First-principles data

* underdense amorphous InGaZnO4 of density 5.53 g/cm³, Ga atom (bonded to 4 O; 3.63 Å from the defect) at an O vacancy (charge 0; the missing O was bonded to 1 In, 1 Ga and 2 Zn; nearest metals In at 1.9 Å, Zn at 2.0 Å, Zn at 2.2 Å, Ga at 2.3 Å and Zn at 3.6 Å): LAK on r²SCAN geometries (remark: such values missed their lab check; a learned potential made the glass) quadrupole coupling C_Q of ⁷¹Ga -26.2 MHz